Simulation summary

[WC] MnCu4ZnInGa [P4/mmm], 1 + 1 superlattice: density of states within about 0.4 eV of the Fermi level = 0.370 states/eV per atom, spin polarisation near the Fermi level = -18.11 %, largest spin moment on one atom = 3.243 μB
[r2SCAN+D3(BJ)] monoclinic Ti2W2S5Se3 [Cm, monoclinic]: density of states within about 0.4 eV of the Fermi level = 0.468 states/eV per atom
[DFT-PBEsol] rhombohedral AuAg [R-3m, rhombohedral]: density of states within about 0.4 eV of the Fermi level = 0.273 states/eV per atom
[DFT-r2SCAN] tetragonal cobalt digermanide (CoGe2) [I4/mcm, tetragonal]: density of states within about 0.4 eV of the Fermi level = 0.421 states/eV per atom
[DFT-PBEsol] tetragonal Zr2TaAu [P4/mmm, tetragonal]: density of states within about 0.4 eV of the Fermi level = 1.011 states/eV per atom
[DFT-HSE06] orthorhombic Sn6TeSe [Pmmm, orthorhombic], periodic 1/1 multilayer (remark: doubtful): density of states within about 0.4 eV of the Fermi level = 0.345 states/eV per atom
[DFT (LDA)] orthorhombic RuAl2 [Pnma, orthorhombic]: density of states within about 0.4 eV of the Fermi level = 0.390 states/eV per atom
[DFT-r2SCAN] tetragonal Ni4Si [I4/m, tetragonal]: density of states within about 0.4 eV of the Fermi level = 1.123 states/eV per atom
[MS1] VB [Pnma]: density of states within about 0.4 eV of the Fermi level = 0.278 states/eV per atom
[DFT (LDA)] hexagonal Zr6MnInBi [P-6, hexagonal]: density of states within about 0.4 eV of the Fermi level = 1.099 states/eV per atom
[DFT-HSE06] TaSbRh6 [P4/mmm], 2 + 2 superlattice: density of states within about 0.4 eV of the Fermi level = 0.369 states/eV per atom
[rev-vdW-DF2] hexagonal PdPtTe2 [P-6m2, hexagonal], periodic 4/4 multilayer (remark: doubtful: the k-mesh, or the interpolation on it, may be too coarse): density of states within about 0.4 eV of the Fermi level = 0.552 states/eV per atom
[DFT-HSE06] rhombohedral Nb3TaTiMo2 [R3m, rhombohedral], periodic 1/1 multilayer: density of states within about 0.4 eV of the Fermi level = 0.814 states/eV per atom
[DFT-r2SCAN] monoclinic Pd3CuIn [C2/c, monoclinic]: density of states within about 0.4 eV of the Fermi level = 0.375 states/eV per atom
[DFT-r2SCAN] δ-tungsten mononitride [P-6m2, hexagonal]: density of states within about 0.4 eV of the Fermi level = 0.504 states/eV per atom
[WC] L12 TaCo3 [Pm-3m]: density of states within about 0.4 eV of the Fermi level = 1.070 states/eV per atom